Crystal & Space group & Case & Functional & Result \\
\hline
Ag₄SnGeSe₂Te₄ & Cm, No. 8 & - & r2SCAN meta-GGA & D_calc 5.869 g/cc; mean nearest-neighbour distance 2.616 angstrom; lattice parameter a 7.597 angstrom; lattice parameter b 13.39 angstrom; c-axis lattice parameter 7.181 angstrom; β (conventional cell) 90.47 deg \\
ZrW₄Se₁₀ & P3̄m1, No. 164 & - & r²SCAN+rVV10 & mean atomic volume 22 Å^3/atom \\
C₁₂H₄F₄Cl₂O₂ & P1̄, No. 2 & - & optPBE-vdW & hole eff. mass (directional harmonic avg.) 2.382 m0 \\
TiCr₂AlC₂ & P6₃/mmc, No. 194 & uniaxial [0001] strain of -1% & HSE06 hybrid DFT & theoretical E_g 0.0 eV \\